Q: What does DFT-r2SCAN give for an In atom (bonded to 5 O; to 6 O without the defect; 3.91 Å from the defect) at interstitial H (charge -1; as a hydroxyl; nearest metals Zn at 2.4 Å, Zn at 2.5 Å, In at 2.5 Å, Zn at 2.5 Å and In at 2.9 Å) in In-Ga-Zn oxide (amorphous, 5:1:6 metal atomic ratio) (remark: such values missed their lab check, which had only other elements; a learned potential made the glass; metals trap two of the electrons, and in HSE06 such forms are almost never as stable as charge +1; includes a lasting rearrangement of the glass)?
A: The quadrupole coupling C_Q of ¹¹⁵In is 89 MHz and the field-gradient asymmetry η is 0.62.

Task: estimate the harmonic transition-state theory on RPBE//rev-vdW-DF2 result for the reaction MoCp(CO)2(NO)* → MoCp(CO)(NO)* + CO* on Mo(110) precovered with 1.1 (Cp) per nm² (1.75 nm² cell) (remark: the barrier may be too high, as the path starts above the reactants' lowest state; may be too fast, as any rise to the separated fragments isn't counted).
Answer: log10 of the reaction probability per collision from the gas (300 °C, if the layer doesn't block it) 0.0